{"formula": "PdCa₃Sr", "sg": "Amm2", "xc": "r2SCAN", "first-neighbor distance r(Ca–Pd) [angstrom]": 2.90, "first-neighbor distance r(Sr–Pd) [angstrom]": 3.19}